DFT results

Q: What does DFT (PBEsol) give for Zr3Fe4Sb2 in P-62m (+4.5% strain along the [11-20] axis, no transverse cell relaxation)?
A: The energy relative to the unstrained cell is 20.47 meV/atom and the uniaxial stress, positive in tension is 8.800 GPa.

Q: What does PET-OMAD-S (machine-learned potential) give for ZrMoGeSi3 in Amm2 (-2.25% uniaxial strain parallel to [100])?
A: The energy relative to the unstrained cell is 5.763 meV/atom and the uniaxial stress, positive in tension is -5.462 GPa.

Q: What does DFT (PBEsol) give for Ge13Si in R3m (-1.5% (10-10) biaxial strain)?
A: The energy relative to the unstrained cell is 5.196 meV/atom and the mean in-plane stress, positive in tension is -2.505 GPa.

Q: What does SevenNet-l3i5 (machine-learned potential) give for hexagonal potassium antimonide (-1% (0001) biaxial strain)?
A: The energy relative to the unstrained cell is 0.891 meV/atom and the mean in-plane stress, positive in tension is -0.328 GPa.

Q: What does DFT (PBE) give for GeSi2N4 in Cc (+0.8% uniaxial strain parallel to [100])?
A: The energy relative to the unstrained cell is 0.421 meV/atom and the uniaxial stress, positive in tension is 1.716 GPa.

Q: What does rev-vdW-DF2 give for Ge3Si in P3m1 (+2.4% (0001) biaxial strain) (remark: doubtful)?
A: The energy relative to the unstrained cell is 12.17 meV/atom.

Task: estimate the PBE+D4 result for InAlSb2 in I-42d (+1% (001) biaxial strain).
Answer: energy relative to the unstrained cell 1.340 meV/atom and mean in-plane stress, positive in tension 0.656 GPa

Task: estimate the DFT (PBE) result for HfSiO4 in Cmmm (+0.75% uniaxial strain along [001]).
Answer: energy relative to the unstrained cell 0.574 meV/atom and uniaxial stress, positive in tension 2.581 GPa

Task: estimate the SevenNet-l3i5 (machine-learned potential) result for Nb3Te4 in P63/m (+0.5% (0001) biaxial strain).
Answer: energy relative to the unstrained cell 0.272 meV/atom and mean in-plane stress, positive in tension 0.327 GPa

Task: estimate the PET-OMAD-S (machine-learned potential) result for InAl2Sb3 in P1 (+3% uniaxial strain along [001]).
Answer: energy relative to the unstrained cell 5.545 meV/atom and uniaxial stress, positive in tension 1.935 GPa

Q: What does LAK give for Y2GeSnO7 in Cm (-2.25% equibiaxial strain in (010), other strain components zero) (remark: doubtful: it includes the strain energy of another functional's geometry)?
A: The energy relative to the unstrained cell is 12.40 meV/atom.

Task: estimate the PET-MAD-S 1.6 (machine-learned potential) result for W3Mo2 in Fmmm (-1% (001) biaxial strain).
Answer: energy relative to the unstrained cell 4.156 meV/atom and mean in-plane stress, positive in tension -4.191 GPa

Q: What does PET-OMat-S (machine-learned potential) give for Fe6Co6PtNi in P4mm (-0.5% (100) biaxial strain)?
A: The energy relative to the unstrained cell is 0.254 meV/atom and the mean in-plane stress, positive in tension is -0.671 GPa.

Q: What does DFT (PBEsol) give for WMoO6 in Imma (+0.5% uniaxial strain parallel to [010])?
A: The energy relative to the unstrained cell is 0.414 meV/atom and the uniaxial stress, positive in tension is 2.341 GPa.

Q: What does GFN1-xTB (tight binding) give for VTiCN in R3m (-0.5% uniaxial strain along [0001])?
A: The energy relative to the unstrained cell is 0.213 meV/atom and the uniaxial stress, positive in tension is -1.359 GPa.

Task: estimate the DFT (PBE) result for CeNi4Si in Cmmm (+1.5% biaxial strain in the (001) plane).
Answer: energy relative to the unstrained cell 4.591 meV/atom and mean in-plane stress, positive in tension 3.253 GPa

Task: estimate the PBE+D3(BJ) result for ordered chalcopyrite zinc tin phosphide (-3% uniaxial strain parallel to [001]).
Answer: energy relative to the unstrained cell 3.839 meV/atom and uniaxial stress, positive in tension -1.976 GPa

Task: estimate the SevenNet-0 (machine-learned potential) result for YScInN3 in C2/m (+0.75% shear strain between [010] and [001]).
Answer: energy relative to the unstrained cell 0.204 meV/atom and shear stress 0.661 GPa

Q: What does PET-OMat-S (machine-learned potential) give for Nb2CN in P3m1 (+2.4% uniaxial strain parallel to [1-100]) (remark: doubtful: it relaxed to a cell whose proportions differ from the given one's by over 8%)?
A: The energy relative to the unstrained cell is 2.904 meV/atom and the uniaxial stress, positive in tension is 2.604 GPa.

Q: What does DFT (PBEsol) give for Ti3Al in P63/mmc (+0.5% uniaxial strain along [0001])?
A: The energy relative to the unstrained cell is 0.132 meV/atom and the uniaxial stress, positive in tension is 0.925 GPa.

Task: estimate the MACE-MPA-0 (machine-learned potential) result for TaSiC2 in Pm (+2% biaxial strain in the (001) plane, other dimensions held).
Answer: energy relative to the unstrained cell 11.06 meV/atom and mean in-plane stress, positive in tension 6.847 GPa

Q: What does SevenNet-l3i5 (machine-learned potential) give for Ga5Al3As4Sb4 in Cm (+2% uniaxial strain along [100], other dimensions held)?
A: The energy relative to the unstrained cell is 2.824 meV/atom and the uniaxial stress, positive in tension is 1.663 GPa.

Q: What does SevenNet-0 (machine-learned potential) give for AuCuSn8 in C222 (-1% uniaxial strain parallel to [010])?
A: The energy relative to the unstrained cell is 0.208 meV/atom and the uniaxial stress, positive in tension is -0.250 GPa.

Q: What does DFT (PBEsol) give for InGa3As2Sb2 in Pm (-1% biaxial strain in the (001) plane)?
A: The energy relative to the unstrained cell is 2.092 meV/atom and the mean in-plane stress, positive in tension is -1.184 GPa.

Task: estimate the DFT (PBEsol) result for Li2F in P-3m1 (+1.6% uniaxial strain along [11-20]).
Answer: energy relative to the unstrained cell 0.343 meV/atom and uniaxial stress, positive in tension 1.056 GPa

Q: What does PET-MAD-S 1.6 (machine-learned potential) give for NiAgCu2 in I-4m2 (+2.4% strain along the [110] axis, no transverse cell relaxation)?
A: The energy relative to the unstrained cell is 4.753 meV/atom and the uniaxial stress, positive in tension is 4.935 GPa.

Task: estimate the CHGNet 0.3.0 (machine-learned potential) result for BST50 in P4mm (-1.5% (001) biaxial strain).
Answer: energy relative to the unstrained cell 4.401 meV/atom and mean in-plane stress, positive in tension -3.500 GPa

Q: What does SevenNet-0 (machine-learned potential) give for PdNi3Ge4 in Pm (-2% uniaxial strain parallel to [100])?
A: The energy relative to the unstrained cell is 0.980 meV/atom and the uniaxial stress, positive in tension is -1.121 GPa.

Task: estimate the PET-OMAD-S (machine-learned potential) result for Pd2GeSi in P21 (+3% (100) biaxial strain).
Answer: energy relative to the unstrained cell 9.533 meV/atom and mean in-plane stress, positive in tension 3.322 GPa

Q: What does PET-OMat-S (machine-learned potential) give for HZO in Pmmn (+0.8% uniaxial strain parallel to [001])?
A: The energy relative to the unstrained cell is 0.579 meV/atom and the uniaxial stress, positive in tension is 1.974 GPa.

Task: estimate the PET-OMAD-S (machine-learned potential) result for Zr2V2WRe in C2/m (sheared by +4.5% between the [010] and [100] axes).
Answer: energy relative to the unstrained cell 5.117 meV/atom and shear stress 2.291 GPa

Q: What does DFT (PBEsol) give for CdZnS2 in P3m1 (+1% (0001) biaxial strain)?
A: The energy relative to the unstrained cell is 1.276 meV/atom and the mean in-plane stress, positive in tension is 1.104 GPa.